DFT results

With PBE+D3, we obtain for SnSi2S5O (space group P1) a ΔH_mix relative to SnSi2O6 (C2) and SnSi2S6 (C2) of -8.217 meV/atom.